DFT results

Q: What does r²SCAN+rVV10 give for Al0.67Sc0.33N with dual cation substitution by Mg (4.17%) and Hf (4.17%) in the layered-hexagonal (h-BN-type) phase, layers held planar (fully relaxed Al28Sc16Hf2Mg2N48 supercell, one special quasi-random structure)?
A: The effective coordination number of Mg is 4.6, the mean bond distance of Mg to its bonded neighbours is 2.123 Å, the effective coordination number of N is 4.6 and the mean bond distance of N to its bonded neighbours is 2.029 Å.

Task: estimate the ωB97M-V//r²SCAN+rVV10 result for aniline adsorbed on bare rutile GeO2(110) (not dissociated, surface concentration 0.93E14 cm-2) (remark: depends on the slab's thickness).
Answer: electronic adsorption energy ΔE_ads, exothermic negative -2.34 eV

Task: estimate the DFT-r2SCAN result for Co diffusion along the coincidence-site-lattice interface between Cu(111) and Al-terminated α-Al2O3(0001) (13:4 lattice match, 13.9° rotation, strains of -4.2% and -4.2% in Al2O3) (remark: this method missed its lab check; an idealized interface; the cell's two interfaces act on each other across the thin layer).
Answer: energy change on segregation from the lowest-energy site in bulk Cu (negative if energetically favourable) -0.54 eV

Task: estimate the DFT-r2SCAN result for an O atom (bonded to 3 Ga; 3.19 Å from the defect) at an O vacancy (charge +2; the missing O was bonded to 3 Ga; nearest metals Ga at 1.6 Å, Ga at 2.0 Å, Ga at 2.1 Å, In at 2.9 Å and Ga at 3.6 Å) in amorphous indium-gallium oxide (1:5 In:Ga) (remark: not checked against measurements; a learned potential made the glass; without the cell's charged background, about 0.2 eV higher per unit of positive charge; with the core hole its sign may differ).
Answer: initial-state O 1s core-level binding energy shift relative to the O average in the defect-free film 0.74 eV and initial-state chemical shift of the O 1s XPS binding energy from the same atom's defect-free value 0.12 eV